Computed values

[DFT (r2SCAN)] Ag₃Bi₃GeS₈ (R3̄m): minimum Ge–S interatomic distance = 2.46 Å, minimum Ag–S interatomic distance = 2.75 Å, minimum Bi–S interatomic distance = 2.80 Å
[r2SCAN+U] NiRhIrO₆ (P3̄1c): minimum Ir–O interatomic distance = 1.94 Å, minimum Rh–O interatomic distance = 1.97 Å, minimum Ni–O interatomic distance = 2.07 Å
[r2SCAN+rVV10] C10H21ClN2O (P21): minimum H–N interatomic distance = 1.02 Å, minimum C–H interatomic distance = 1.08 Å, minimum C–O interatomic distance = 1.26 Å, minimum C–N interatomic distance = 1.33 Å, minimum H–Cl interatomic distance = 2.03 Å
[DFT (r2SCAN)] V4CrGa (C2/m): minimum V–V interatomic distance = 2.52 Å, minimum V–Cr interatomic distance = 2.55 Å, minimum Cr–Ga interatomic distance = 2.60 Å
[r2SCAN+rVV10] Ca₂TeS (R3̄m): minimum Ca–S interatomic distance = 2.91 Å, minimum Ca–Te interatomic distance = 3.11 Å
[r2SCAN+rVV10] OsC₃O₃Cl₂ (C2/m): minimum C–O interatomic distance = 1.14 Å, minimum Os–C interatomic distance = 1.88 Å, minimum Os–Cl interatomic distance = 2.42 Å
[DFT (r2SCAN)] Cs₂CdZnF₆ (Fm3̄m): minimum Zn–F interatomic distance = 2.07 Å, minimum Cd–F interatomic distance = 2.27 Å, minimum Cs–F interatomic distance = 3.07 Å
[DFT (r2SCAN)] Ti₃CrPt₁₂ (P4/mmm): minimum Ti–Pt interatomic distance = 2.69 Å, minimum Pt–Pt interatomic distance = 2.75 Å, minimum Cr–Pt interatomic distance = 2.77 Å
[DFT (r2SCAN)] Ca₂MgPd₃Al₄ (P4̄m2): minimum Pd–Al interatomic distance = 2.52 Å, minimum Mg–Al interatomic distance = 2.69 Å, minimum Ca–Pd interatomic distance = 3.20 Å
[DFT (r2SCAN)] Tb4CoCd (F-43m): minimum Tb–Co interatomic distance = 2.74 Å, minimum Cd–Cd interatomic distance = 3.02 Å, minimum Tb–Cd interatomic distance = 3.24 Å
[r2SCAN+U] Li₄FeZrO₆ (C2): minimum Fe–O interatomic distance = 1.85 Å, minimum Li–O interatomic distance = 2.03 Å, minimum Zr–O interatomic distance = 2.05 Å
[DFT (r2SCAN)] Zr₂Ta₃Ru (P6₃/mmc): minimum Ta–Ru interatomic distance = 2.67 Å, minimum Zr–Ta interatomic distance = 3.08 Å
[DFT (r2SCAN)] Sc₅Ga₄Al (P4/mmm): minimum Sc–Ga interatomic distance = 2.88 Å, minimum Sc–Al interatomic distance = 2.92 Å
[DFT (r2SCAN)] FrAcO2 (P63/mmc): minimum Ac–O interatomic distance = 2.57 Å, minimum Fr–O interatomic distance = 3.25 Å
[DFT (r2SCAN)] Li₂ZrGeSe₄ (P2/m): minimum Zr–Se interatomic distance = 2.68 Å, minimum Ge–Se interatomic distance = 2.75 Å, minimum Li–Se interatomic distance = 2.77 Å
[DFT (r2SCAN)] La2AuZn16 (R3m): minimum Zn–Zn interatomic distance = 2.58 Å, minimum Au–Zn interatomic distance = 2.68 Å, minimum La–Zn interatomic distance = 3.14 Å, minimum La–Au interatomic distance = 3.15 Å